First-principles data

HISS gives a Si dangling bond (backed by two O and one Si) near the interface of SiO2 on Si(001) (model 2) (0.9 Å into the amorphous SiO2 from interface 1, total charge -1, reaction: Si-H + H in a bond of the channel → bare Si + H2) (remark: one path at one site in one model; the bonds that change differ from those named; an end point may not be fully relaxed; the path dips below its end; the same calculation in HSE06 missed its lab check) an energy of the final state relative to the neutral dangling bond alone, H2 in the gas and an electron at the conduction edge of Si of 0.98 eV.